Simulation summary

Ta5MoN6 (P31m, trigonal), N-site C (next to 5 Ta), site fraction 1/18 | HSE06 | substitution energy: 0.8 eV
PbSn2S3 (P-3m1, trigonal), Pb-site In, site fraction 1/4 | PBEsol (remark: doubtful) | substitution energy: 0.4 eV
ThNiAl (P31m), Pb substituting for Al, 1 in 9 | HSE06 | substitution energy: 0.6 eV
InN (F-43m), Re substituting for In, 1 in 16 | HSE06 (remark: doubtful: it includes the strain energy of another functional's geometry) | substitution energy: 2.5 eV
HfRhPtAl (I-4m2), Ta substituting for Hf, 1 in 8 | PBEsol | substitution energy: 1.2 eV
Sn3Si5C6Ge2 (P1, triclinic), Si-site Pb (site 5 of 5), site fraction 1/10 | r2SCAN+SOC (remark: doubtful: it includes the strain energy of another functional's geometry) | substitution energy: 1.2 eV
Ti2Pt3Cu3 (R32, rhombohedral), Pt-site Pd, site fraction 1/12 | r2SCAN+SOC (remark: doubtful: it includes the strain energy of another functional's geometry) | substitution energy: 0.5 eV
MgAu8Al2 (P-1, triclinic), Al-site Si, site fraction 1/6 | HSE06 (remark: doubtful) | substitution energy: 1.6 eV
TiRhCo4 (F-43m, cubic), Ti-site Mg, site fraction 1/4 | r2SCAN+rVV10 (remark: doubtful) | substitution energy: 1.3 eV
monoclinic Nb6C5 (C2/m, monoclinic), Nb-site vanadium (site 1 of 2), site fraction 1/18 | PET-MAD-S 1.6 (machine-learned potential) | substitution energy: 0.5 eV
HfAs (R3m), Ta substituting for Hf (site 2 of 2), 1 in 14 | HSE06 | substitution energy: 1.7 eV
SrNi2Ge (P63/mmc, hexagonal), Ni-site Cu, site fraction 1/16 | PBEsol | substitution energy: 0.3 eV